PBEsol+D3(BJ) predicts that the neutral v_Na defect (site 2 of 2) in Na3InCl6 [#148] (30-atom cell) has a net spin moment of the cell of 1 μB and a largest spin moment on one atom of 0.179 μB.
TASK gives the Zn_Ta defect in ferroelectric LiTaO3 [#161] (1 in 8) a net spin moment of the cell of 2.999 μB and a largest spin moment on one atom of 0.744 μB.
r2SCAN+rVV10 gives the Ge_Sb defect in Y3SbO7 [#63] (1 in 4) a net spin moment of the cell of 1 μB and a largest spin moment on one atom of 0.177 μB.
PBEsol+U predicts that the Cu_Mg defect in KMg4Sb3 [#123] (1 in 16) (remark: doubtful) has a net spin moment of the cell of 0.246 μB and a largest spin moment on one atom of 0.029 μB.
DFT-PBEsol predicts that the Ge_P defect (next to 4 N) in P4N6O [#58] (1 in 16) has a net spin moment of the cell of 0.974 μB and a largest spin moment on one atom of 0.077 μB.
DFT-r2SCAN predicts that the P_O defect (site 1 of 4) in Rb2Se2O7 [#15] (1 in 28) has a net spin moment of the cell of 1 μB and a largest spin moment on one atom of 0.519 μB.
EV93 predicts that the Ga_Ni defect in Ba3NiO4 [#167] (1 in 4) has a net spin moment of the cell of 4.999 μB and a largest spin moment on one atom of 1.235 μB.
DFT-HSE06 predicts that a neutral Sr vacancy (5-fold site) in Sr3In2As4 [C2/m] (27-atom cell) (remark: doubtful) has a net spin moment of the cell of 0.251 μB and a largest spin moment on one atom of 0.137 μB.
PBEsol+U predicts that the Ge_O defect (site 3 of 4) in NbVO5 [#62] (1 in 20) (remark: doubtful: the moment doesn't fit the electron count, so bands are partly filled on this k-mesh) has a net spin moment of the cell of 3.629 μB and a largest spin moment on one atom of 1.825 μB.
r2SCAN+D3(BJ) gives the Ti_V defect in a sheet of V2CdBr6 (1 in 10) a net spin moment of the cell of 29 μB and a largest spin moment on one atom of 2.714 μB.
DFT-PBEsol predicts that the H_O defect (next to 1 Ti) in Ruddlesden-Popper Sr2TiO4 (1 in 20) (remark: doubtful) has a net spin moment of the cell of 0.111 μB and a largest spin moment on one atom of 0.017 μB.
r2SCAN+D3(BJ) gives Hg substituting for Ga (site 2 of 4) in Ga2SeS [P-6m2] (1 in 24) (remark: doubtful) a net spin moment of the cell of 0.125 μB and a largest spin moment on one atom of 0.012 μB.
DFT-r2SCAN predicts that the Cu_Ge defect in Mg2GeO4 [#227] (25% Cu) has a net spin moment of the cell of 3 μB and a largest spin moment on one atom of 1.102 μB.
DFT-r2SCAN predicts that the Pt_In defect in CdIn2O4 [#141] (1 in 8) (remark: doubtful) has a net spin moment of the cell of 0.222 μB and a largest spin moment on one atom of 0.092 μB.
DFT-PBEsol gives the Gd_Y defect (site 2 of 3) in monoclinic Y2O3 [#12] (1 in 18) a net spin moment of the cell of 7 μB and a largest spin moment on one atom of 6.839 μB.
DFT-PBEsol gives a neutral Sr vacancy in Li2SrSe2 [P-3m1] (30-atom cell) (remark: doubtful: the moment doesn't fit the electron count, so bands are partly filled on this k-mesh) a net spin moment of the cell of 0.530 μB and a largest spin moment on one atom of 0.042 μB.
DFT-PBEsol gives the Ir_Mg defect (4-fold site) in Mg2SiO4 [#36] (1 in 12) a net spin moment of the cell of 1 μB and a largest spin moment on one atom of 0.538 μB.
DFT-PBEsol gives Pd substituting for Mo in wolframite-type NiMoO4 [P2/c] (1 in 4) a net spin moment of the cell of 6 μB and a largest spin moment on one atom of 1.198 μB.
DFT-r2SCAN predicts that the Ag_Zn defect (next to 4 S) in Zn6S5Se [#21] (1 in 12) (remark: doubtful) has a net spin moment of the cell of 0.400 μB and a largest spin moment on one atom of 0.077 μB.
DFT-PBEsol gives the Pb_Y defect in YAlO3 [#62] (1 in 8) a net spin moment of the cell of 0.996 μB and a largest spin moment on one atom of 0.186 μB.
WC predicts that the neutral Li_i defect in RbLi2YCl6 [#148] (40-atom cell) has a net spin moment of the cell of 1 μB and a largest spin moment on one atom of 0.203 μB.
DFT-PBEsol gives the Cu_Pd defect in Cs2PbPdCl6 [#225] (1 in 4) (remark: doubtful: the cells may be in different spin or electronic states, so their differences needn't come from the stated change) a net spin moment of the cell of 0.256 μB.
rVV10 predicts that the Se_O defect (2-fold site) in CuSO3 [#12] (1 in 18) has a net spin moment of the cell of 0.000 μB and a largest spin moment on one atom of 0.501 μB.
r2SCAN+rVV10 predicts that the Nb_Sn defect in Cu2CdSnSe3Te [#1] (1 in 5) has a net spin moment of the cell of 0.925 μB and a largest spin moment on one atom of 0.676 μB.
DFT-r2SCAN predicts that the In_W defect in a sheet of WMoSSe3 (1 in 6) (remark: doubtful) has a net spin moment of the cell of 3 μB.
vdW-DF2 predicts that P substituting for S (site 2 of 2) in Ga3Se2S [P3m1] (1 in 6) (remark: doubtful) has a net spin moment of the cell of 0.250 μB and a largest spin moment on one atom of 0.049 μB.
DFT-r2SCAN predicts that Mn substituting for Si in chalcopyrite MgSiAs2 [I-42d] (1 in 8) has a net spin moment of the cell of 3 μB and a largest spin moment on one atom of 3.612 μB.
BEEF-vdW gives the Sn_In defect in NaAgIn2Te4 [#121] (1 in 10) (remark: doubtful: the k-mesh, or the interpolation on it, may be too coarse) a net spin moment of the cell of 0.248 μB and a largest spin moment on one atom of 0.035 μB.
DFT-r2SCAN gives the neutral v_Zn defect (site 2 of 3) in Mg2Zn5Te7 [#44] (28-atom cell) (remark: doubtful: the moment doesn't fit the electron count, so bands are partly filled on this k-mesh) a net spin moment of the cell of 1.657 μB and a largest spin moment on one atom of 0.268 μB.
SCAN predicts that Mn substituting for Ru in half-Heusler VRuSb [F-43m] (1 in 8) (remark: doubtful) has a net spin moment of the cell of 1 μB and a largest spin moment on one atom of 2.343 μB.
DFT-HSE06 predicts that the Ge_Nb defect in rhombohedral KNbO3 (1 in 7) (remark: doubtful) has a net spin moment of the cell of 0.500 μB and a largest spin moment on one atom of 0.029 μB.
DFT-r2SCAN predicts that Bi substituting for Cu in CuPN2 [I-42d] (1 in 8) has a net spin moment of the cell of 0.086 μB and a largest spin moment on one atom of 0.007 μB.